Calculated properties

Crystal & Symmetry & Functional & Result \\
\hline
K$_{6}$ZnF$_{12}$ & R$\bar{3}$, No. 148 & r²SCAN & ΔH$_{f}$ -2.30 eV per atom \\
MgAu$_{6}$In & I4/mmm, No. 139 & r²SCAN & N(E$_{F}$) including spin-orbit coupling 0.34 per eV per atom \\
Nb5Ge2Sb & I4/mcm & r²SCAN & 5s orbital population per Sb atom (occupied states) 1.3; Sb 5s-band center vs. E$_{F}$ (occupied states) -11.10 eV; 5p orbital population per Sb atom (occupied states) 3.3; Sb 5p-band center vs. E$_{F}$ (occupied states) -4.62 eV \\
IrAsS & Pmn2$_{1}$, No. 31 & r²SCAN shifted to the HSE06 gap & long-wavelength index of refraction 3.53; electronic part of the relative permittivity (ε$_{el}$) 12.5; 589 nm refractive index 4.00; birefringence Δn at long wavelengths 0.046; Δn(589 nm) 0.136; lowest photon energy with direct absorption coefficient α$_{dir}$ ≥ 1 μm⁻¹ 2.33 eV \\